With PBEsol with the coupling to phonons, with spin-orbit coupling, we obtain for InPb in R-3m a Sommerfeld coefficient with SOC of 5.34 mJ/(mol K²). Calculations on LiLuTl2 in P4/mmm with PBEsol with the coupling to phonons, with spin-orbit coupling yield a Sommerfeld coefficient with SOC of 5.22 mJ/(mol K²). With PBEsol with the coupling to phonons, with spin-orbit coupling, we obtain for CsCl-type ThTe a Sommerfeld coefficient with SOC of 2.31 mJ/(mol K²). With PBEsol with the coupling to phonons, with spin-orbit coupling, we obtain for Th2Pb in I4/mcm, No. 140 a Sommerfeld coefficient with SOC of 8.07 mJ/(mol K²).